- amorphous HfO2 with 6.7 OH per nm², reaction [C4H9S]* + Y(MeCp)3 → MeCp* + [C4H9S]Y(MeCp)2 (Y(MeCp)3 = tris(methylcyclopentadienyl)yttrium) at a full inhibitor layer of butanethiol (bound by BuSH + OH* → C4H9S* + H2O; 3.3 per nm²), 1.19 nm² cell, gas at 10 Pa: transition-state theory on optB88-vdW//r2SCAN+rVV10 (remark: not checked against measurements; from a constrained structure, not a true saddle; in the adsorbed product the ligand only bridges to the surface; one patch of a glass that a learned potential made; with estimated vibrations) log10 of the reverse rate constant in s⁻¹ (250 °C) 6.3